Calculated properties

GGA-PBEsol gives a (110) film of AuBi (about 10 Å thick, with Pd for the outermost Au) a work function Φ of 4.33 eV.